{"compound": "AgEuSeF", "system": "(101)-oriented film, about 11 Å thick, with S for the outermost Se", "method": "HSE06", "remark": "doubtful", "computed Eg [eV]": 1.18}
{"compound": "SrZnBiSb", "space_group": "I4/mmm", "system": "(100) surface, 9.0 Å film", "method": "SG4", "computed Eg [eV]": 0.00}